Formula & System & Method & Mean distance to the closest neighbouring atom [angstrom] & z$_{max}$ − z$_{min}$ of the atomic positions [angstrom] & Minimum distance d$_{min}$ from a substitution site to any atom in the rest of the slab [angstrom] \\
\hline
YbHg$_2$ & (11$\bar{2}$0)-oriented film, thickness ~10 Å, Ag replacing the outermost Hg atoms & PBEsol & 2.896 & 7.218 & 2.770 \\